Calculated properties

* copper(II) chloride, 2D slab, in-plane εxx = εyy = +0.5%: DFT-PBEsol (remark: doubtful) work function 6.43 eV
* tantalum ditelluride, 2D slab: optB86b-vdW work function 4.58 eV